First-principles data

amorphous HfO2 with a surface OH density of 6.7 nm⁻², surface Hf atom (bonded to 6 O, and to N of the adsorbate; 3.1 Å below the adsorbate-free surface's top heavy atom) beside intact adsorbed benzotriazole, coverage = 0.84/nm2
functional: HSE06 ΔSCF on r2SCAN+rVV10 geometries
remark: its lab check passed, but had no case like this; one small patch, and a learned potential made the glass; its calibration, in a metal, may not carry over; less sure for a transition metal in a compound
Hf 4f7/2 core-electron binding energy (CEBE) from the adsorbate-free substrate's vacuum level on a scale anchored to one measured line: 20.84 eV